DFT results

Calculations on GeSi3 (Fmm2) with PET-OMAD-S (machine-learned potential) yield a Debye temperature (elastic) of 397.4 K.